DFT results

Task: estimate the HSE06 result for V_O with added F near the a-SiO2/a-InGaZnO4 interface (0.8 Å deep in a-InGaZnO4, measured from interface 1) (remark: one site in one model; not checked against measurements).
Answer: energy released on binding a free F atom, with the defect in charge state +1 both before and after 6.82 eV